## In3AlSb4 (P3m1)
HSE06 results
cell volume per atom: 33.6 Å^3/atom